DFT results

We ran r2SCAN on an O atom (bonded to 3 Ga; 3.14 Å from the defect) at an O vacancy (charge 0; the missing O was bonded to 2 Ga and 1 Zn; nearest metals Zn at 1.3 Å, Ga at 1.6 Å, Ga at 2.8 Å, Ga at 3.2 Å and Ga at 3.5 Å) in a-GaZnO (Ga:Zn = 2:1) (remark: such values missed their lab check; a learned potential made the glass; includes a lasting rearrangement of the glass) and found that its quadrupole coupling C_Q of ¹⁷O is 5.60 MHz and its field-gradient asymmetry η is 0.54.

When an O atom (bonded to 1 In and 2 Ga; 3.02 Å from the defect) at an O vacancy holding two H (charge +2; as one H on metal and a hydroxyl; the missing O was bonded to 3 Ga; nearest metals Ga at 1.8 Å, Ga at 2.1 Å, Ga at 2.1 Å, Ga at 3.1 Å and Ga at 3.6 Å) in a-InGaO (In:Ga = 1:5) is calculated with HSE06 on r2SCAN geometries (remark: such values missed their lab check; a learned potential made the glass), the quadrupole coupling C_Q of ¹⁷O is 5.57 MHz.

When an O atom (bonded to 2 In and 1 Ga; 2.55 Å from the defect) at interstitial H (charge -1; as H on metal; nearest metals Ga at 1.6 Å, In at 2.5 Å, Ga at 2.7 Å, Ga at 2.8 Å and In at 3.5 Å) in amorphous In-Ga oxide (In:Ga = 1:2) is calculated with HSE06 on r2SCAN geometries (remark: such values missed their lab check; a learned potential made the glass; usually not the lowest form at this charge; includes a lasting rearrangement of the glass), the quadrupole coupling C_Q of ¹⁷O is 4.19 MHz.